Simulation summary

HSE06 + spin-orbit coupling run on In0.1875Al0.1875Ga0.625P/Ge heterojunction, pseudomorphic on Ge(110) (remark: this method failed a lab check: barrier for electrons) finished: electron barrier from the first layer into the second = -0.309 eV
r2SCAN+rVV10 run on tetragonal TiAl(101) grown on monoclinic HfZrO4(10-2) [ferroelectric hafnia (210)] finished: shortest distance across = 2.06 Å, interface dipole = 1.17 eV
r2SCAN+rVV10 run on I-42d CuInS2(101) on Pnma YCuS2(100) finished: work of separation = 0.895 J/m², shortest distance across = 2.47 Å, interface dipole = 0.399 eV
r2SCAN+rVV10 run on tetragonal TiAl(001) grown on trigonal PdTe2(0001) finished: work of separation = 2.98 J/m², shortest distance across = 2.68 Å, contact potential = -0.198 eV